We ran r2SCAN on WC (P-6m2) (WC-type structure, in biaxial tension in (0001), equal strains in the plane, free along its normal) and found that its relative volume change at 0.8% biaxial strain is 1.3 %, its relative volume change at 2% biaxial strain is 3.3 %, its relative volume change at 4% biaxial strain is 6.8 %, its relative volume change at 6% biaxial strain is 10.3 %, its relative volume change at 8% biaxial strain is 13.9 % and its relative volume change at 10% biaxial strain is 17.6 %.
We ran r2SCAN on PtAl2 (Fm-3m, #225) (CaF2 prototype, tensile axis ∥ [100], constant hydrostatic P = 8 GPa, other σ_ij relaxed, σ = ε = 0 under pressure alone) (remark: past the first instability in r2SCAN) and found that its ΔV/V_0 at 25% tensile strain is 4.0 %, its ΔV/V_0 at 27.5% tensile strain is 4.6 %, its ΔV/V_0 at 30% tensile strain is 5.3 %, its ΔV/V_0 at 32.5% tensile strain is 6.1 %, its ΔV/V_0 at 35% tensile strain is 7.2 % and its ΔV/V_0 at 37.5% tensile strain is 8.0 %.